At the SevenNet-l3i5 (machine-learned potential) level, a (001)-oriented rocksalt ZrN surface in Fm-3m, #225 (9.2 Å film) shows a surface energy σ of 1.2 J m⁻². According to GGA-PBE, the (11-20) surface of Cd2SSe in R-3m (4.0 Å film) has a surface energy σ of 0.3 J m⁻². According to r2SCAN meta-GGA, a (110)-oriented bcc Nb surface (9.4 Å film) (remark: doubtful: it includes the strain energy of another functional's geometry) has a surface energy σ of 2.2 J m⁻². In experiments on Nb (Im-3m), the mean surface energy is 2.1 J/m² (high temperature, near melting point). According to GGA-PBEsol, a (100)-oriented ordered Zr0.5Ti0.5Sn surface in Pmn21, #31 (6.3 Å film) has a surface energy σ of 1.3 J m⁻². According to PET-MAD-S 1.6 (machine-learned potential), a (10-10)-oriented Hf2TiN3 surface in P-3m1, #164 (10.9 Å film) has a surface energy σ of 2.8 J m⁻². According to GGA-PBE, the (100) surface of LiAl3 in I4/mmm (6.1 Å film) has a surface energy σ of 0.9 J m⁻². According to BLYP, a (10-10)-oriented delta′-NbN surface in P63/mmc, #194 (10.3 Å film) (remark: doubtful: it includes the strain energy of another functional's geometry) has a surface energy σ of 1.8 J m⁻². According to PET-OMat-S (machine-learned potential), a (11-20)-oriented ordered Sc0.5Al0.5N surface in P3m1, #156 (6.7 Å film) has a surface energy σ of 1.4 J m⁻². At the SevenNet-l3i5 (machine-learned potential) level, a (11-20)-oriented PbAs2O6 surface in P-31m, #162 (7.5 Å film) shows a surface energy σ of 0.6 J m⁻². According to DFT-LDA, the (100) surface of ZrTiN in Pmn21 (4.8 Å film) has a surface energy σ of 2.7 J m⁻². At the WC level, a (11-20)-oriented CSi7 surface in P3m1, #156 (9.1 Å film) shows a surface energy σ of 0.9 J m⁻². At the r2SCAN+rVV10 level, a (10-10)-oriented ThNiIn surface in P-62m, #189 (6.3 Å film) (remark: doubtful: it includes the strain energy of another functional's geometry) shows a surface energy σ of 1.7 J m⁻².